Calculated properties

| Formula | Space group | Case | Theory | Remark | Result |
|---|---|---|---|---|---|
| gas-phase dissociative electron attachment e⁻ + RhCp(CO)(OH2) → Rh(CO)(OH2) + Cp⁻ | - | - | PBE0-D3(BJ)//ωB97X-D3(BJ) | not checked against measurements | thermodynamic threshold energy at 0 K 1.06 eV |
| P adatom defect in free-standing monolayer WSe₂ (2H phase) | - | - | HSE06 | the same atoms are lower as another defect; not checked against measurements | binding energy of the free neutral atom to the sheet (positive if bound) 0.08 eV |
| SiI₃N(CH₃)₂/MoSi₂(110) (tetragonal phase, Mo/Si-terminated) | - | - | optB88-vdW//rev-vdW-DF2 | the same calculation in rev-vdW-DF2 missed its lab check | surface binding energy of the adsorbate, E_b (negative if bound) -2.91 eV; formation energy, gas references CH₄, NH₃, SiH₄, HI and H₂ -3.67 eV |
| iridium (Ir) | #225 | free-standing 0.39 nm thick (100) film, 2 atomic layers thick, [011] transport direction, T = 300 K | r2SCAN | not checked against measurements; the relaxation wasn't fully converged; magnetic here, unlike the bulk, perhaps spuriously; functionals differ widely on its moments | width-normalized ballistic conductance 10.1 G₀/nm; conductance per unit cross-section in the ballistic limit 2.04 ×10¹⁵ S/m²; conductance per unit cross section relative to bulk in the ballistic limit 1.02; relative conductivity σ/σ_bulk (constant-τ approximation, same τ for both) 0.752; ratio of majority-spin to total ballistic conductance 42 % |
| the reaction CH3OH* → CH2OH* + H* on Ru(0001) precovered with 1.3 (EtCp) per nm² | - | 1.59 nm² cell | optB88-vdW//rev-vdW-DF2 | the same calculation in rev-vdW-DF2 missed its lab check on clean surfaces' barriers; any barrier to entering the layer is left out | energy of the activated complex relative to the reactant in the gas phase 0.16 eV |
| a free-standing (001) film of 6 cation layers cut from monoclinic (P21/c) ZrO2 | - | with 4 H2O taken up on each face per 27 Å² cell | PBEsol on r2SCAN+rVV10 geometries | not checked against measurements; some molecules are loosely bound and turn easily; sensitive to the arrangement of H | absolute vacuum-level difference between the two surfaces 0.01 eV |
| β-Si3N4(0001) with 6.0 NH2 and 6.0 NH per nm² | - | band of the rock of NH2 bonded to Hf and Si (one mode per cell) at the reacting site after the step N-HfCl3* + NH3 → N-HfCl2(NH2)* + HCl (earlier: HfCl4 binds at N-H and loses Cl as HCl), 1.5 nm² cell | rev-vdW-DF2 | not checked against measurements; the product may have lower forms; less sure, as it couples to atoms that were held | I_IR per cell (E ⊥ surface) 39 km/mol |
| sp²-bonded amorphous BN | - | reaction B-N + NH3 → B-NH2 + H-N of one molecule with one B-N bond, for one 1.47 Å B–N linkage taken as typical, its attacked B having 3 bonds to N and its outgoing N bridging 3 B at 110° and 122° to the linkage, computed at the transition state | r2SCAN+rVV10 | the glass is a bond-switching model; the attacked bond doesn't fully break | net atomic charge on the attacked B (Bader) 2.28 e; q_Bader(leaving N) -2.10 e; QTAIM charge of the molecule's N atom -1.42 e; net Bader charge on the transferring H 0.50 e |
| theta-alumina | - | V_{Al}–V_{O} pair, charge -2, spin 1/2, on the Al site with 4 O at a mean 1.77 Å and the O site with 3 Al at a mean 1.83 Å, about Cs symmetry, nucleus: O with 4 Al at 1.80 to 2.06 Å, 1.93 Å from the atom with the most spin, mean of 2 alike | DD-PBE0 on HSE06 geometries | - | isotropic ¹⁷O HFCC -35.1 MHz; axial component of the ¹⁷O hyperfine tensor, (A∥ − A_iso)/2 -4.28 MHz; ¹⁷O nuclear quadrupole coupling e²Qq/h -0.92 MHz; net spin within the atom's Voronoi cell 0.042 electrons |
| bare monoclinic HfO₂(1̄11) substrate | - | ordered monolayer of the alcohol C12H26O (R-OH → RO* + H*, R = dodecyl, H* on a surface anion), 2.29 molecules per square nanometre, with 1 in the computational cell | rev-vdW-DF2 | - | number of gauche defects in the tails 0 per cell; average number of molecule–surface bonds 1 per molecule; molecule–substrate bond length d(O–Hf) 2.02 angstrom |
| the reaction Mo((CH3)3CNH)((CH3)3CN)(NH2)* → Mo((CH3)3CNH)((CH3)3CN)(NH)* + H* on Mo/N-terminated β-Mo2N(001) | - | - | harmonic transition-state theory on rev-vdW-DF2 | this method missed its lab check on barriers; the program warned about an electronic state | base-10 logarithm of the forward reaction rate constant in s⁻¹ at 200 °C 3.7; base-10 logarithm of the forward reaction rate constant in s⁻¹ at 300 °C 5.6; base-10 logarithm of the forward reaction rate constant in s⁻¹ at 400 °C 6.9 |
| amorphous InGaZnO₄ quenched at 270 K/ps | - | O atom (neighbours Zn at 1.84 Å (which has 3 O), In at 2.09 Å (6 O), In at 2.11 Å (6 O); 3.0 Å from the defect) at an O vacancy (charge 0; the missing O was bonded to 1 In, 1 Ga and 2 Zn; nearest metals Ga at 1.7 Å, In at 1.8 Å, Zn at 2.5 Å, Zn at 2.6 Å and Ga at 3.4 Å) | r2SCAN with half a core hole | such values missed their lab check; a learned potential made the glass | O K-edge absorption onset shift relative to the same atom without the defect -0.16 eV; O K-edge NEXAFS centroid shift referenced to the same atom without the defect -0.15 eV |
| W native oxide, modeled as a-WO₃ with 4.1 OH/nm² | - | tricarbonyl(trimethylenemethane)ruthenium adsorbed on a full inhibitor layer of trimethoxy(propyl)silane (bound by Si(nPr)(OMe)3 + H* → SiC5H13O2* + CH4O; 2.0 per nm²), 1.46 nm² surface unit cell | r2SCAN+rVV10 | one patch of a glass that a learned potential made | closest approach of the molecule's H to any inhibitor O atom 2.48 angstrom; precursor Ru height above the top non-hydrogen atom of the undisturbed layer 1.1 angstrom; adsorbate net charge from Bader analysis 0.00 e |
| the reaction MoO2Cl2* → MoO2Cl* + Cl* on Mo(110) precovered with 5.3 H per nm² | - | 1.12 nm² cell | harmonic transition-state theory on rev-vdW-DF2 | this method missed its lab check on clean surfaces' barriers; it may split as it lands; may be too fast, as any rise to the separated fragments isn't counted | base-10 logarithm of the forward reaction rate constant in s⁻¹ at 200 °C 8.3; base-10 logarithm of the forward reaction rate constant in s⁻¹ at 300 °C 9.1; base-10 logarithm of the forward reaction rate constant in s⁻¹ at 400 °C 9.6 |
| α-quartz silica | - | point defect Feᵢ, charge +1, spin 3/2, about C2 symmetry, nucleus: Si with 4 O at 1.59 to 1.64 Å, 2.73 Å from the atom with the most spin | PBEsol on HSE06 geometries | the isotropic part lacks core polarization | ²⁹Si isotropic hyperfine coupling constant 2.96 MHz; axial spin-dipolar term b of the ²⁹Si A-tensor (A∥ = a_iso + 2b) -0.72 MHz |
| polar orthorhombic (Pca21) Hf₀.₅Zr₀.₅O₂ with Nb on 6.25% of the cation sites and N on 3.12% of the anion sites | - | stress-free, one Hf₁₅Zr₁₅Nb₂O₆₂N₂ SQS, most favourable unconstrained ferroelectric reversal path identified in a cell of 32 f.u. | r2SCAN+rVV10 | not checked against measurements | ferroelectric switching barrier 51.5 meV per formula unit |